Fe3CoAl4 intermetallic (Cmmm), (021) surface by r²SCAN -> work function 4.57 eV
VPd2 intermetallic (C2/c), (001) surface by r²SCAN -> work function 4.54 eV
Mn2CuAl intermetallic (Fm-3m), (331) surface by r²SCAN -> work function 4.30 eV
Mg2NiRh5Si2 (magnesium nickel rhodium silicide) (P4/mbm), (311) surface by PBEsol -> work function 4.65 eV
TiMnH (titanium manganese hydride) (P4/nmm), (001) surface by r²SCAN -> work function 3.67 eV
Mn2GaGe (manganese gallium germanide) (P4/mmm), (110) surface by r²SCAN -> work function 4.29 eV
Fe4Co3Ni intermetallic (P2/m), (114) surface by r²SCAN -> work function 4.86 eV
FeGa intermetallic (Pnma), (210) surface by r²SCAN -> work function 4.42 eV
YCoSi (yttrium cobalt silicide) (P4/nmm), (001) surface by r²SCAN -> work function 2.55 eV
Ti2Fe3Al (P63/mmc), (11-22) surface by r²SCAN -> work function 4.11 eV
AuZn (P213), (201) surface by r²SCAN -> work function 4.72 eV
Ti2W2C3 (titanium tungsten carbide) (R-3m), (10-17) surface by r²SCAN -> work function 4.09 eV
Heusler SnNbNi2, (331) surface, treated as non-magnetic by r²SCAN -> work function 4.60 eV
La4GdO7 (lanthanum gadolinium oxide) (R-3m), (01-12) surface by r²SCAN -> work function 2.56 eV
Hf2VRu3 intermetallic (P-3m1), (10-13) surface by r²SCAN -> work function 4.03 eV
Ta2Co3Ni intermetallic (R-3m), (21-31) surface by r²SCAN -> work function 4.17 eV
TcNi2B2 (C2/m), (20-1) surface, no spin by r²SCAN -> work function 5.18 eV
tungsten hemiboride (I4/mcm), (101) surface by PBEsol -> work function 4.47 eV
tantalum monoarsenide (I41md), (110) surface by r²SCAN -> work function 4.13 eV
NbCrSn4 intermetallic (F222), (010) surface by PBEsol -> work function 4.25 eV
Ti2VAl (Cmcm), (221) surface by r²SCAN -> work function 4.23 eV
ZrFe2Ge2 (zirconium iron germanide) (I4/mmm), (105) surface by r²SCAN -> work function 4.16 eV
chromium(II) hydride (I4/mmm), (101) surface by r²SCAN -> work function 4.32 eV
Mn2Ni4Al3 intermetallic (I4/mmm), (001) surface by r²SCAN -> work function 3.48 eV
germanium (I41/a), (312) surface by r²SCAN -> work function 4.70 eV; vs measured: Ge (Fd-3m): work function = 4.6 eV (photoelectric)
NaBiSn2Te4 (P4/mmm), (110) surface by r²SCAN+rVV10 -> work function 4.34 eV
Ta4CrSi3 (tantalum chromium silicide) (I4/mcm), (102) surface by r²SCAN -> work function 4.28 eV
Cs2SbBr6 (Fm-3m), (331) surface by r²SCAN -> work function 5.60 eV
MgZr8Pb3C6 (magnesium zirconium lead carbide) (P63/mcm), (11-22) surface by r²SCAN -> work function 3.32 eV
La3AlO (lanthanum aluminum oxide) (Pm-3m), (111) surface by r²SCAN+rVV10 -> work function 3.26 eV
paramontroseite vanadium(IV) oxide, (201) surface by r²SCAN -> work function 5.80 eV; vs measured: VO2 (P21/c): work function = 4.81 eV
Li3Pt6Al intermetallic (Cmmm), (021) surface by r²SCAN -> work function 3.60 eV